Compound & Symmetry & Case & Theory & Mean outward shift of the defect site's first shell of neighbours [Å] & Largest shift of a host atom [Å] \\
\hline
monoclinic Zr6AlC4 & P21/m, no. 11 & neutral vacancy on the C sublattice (site 1 of 2), calculated in a cell of 44 atoms & DFT-r2SCAN & 0.075 & 0.121 \\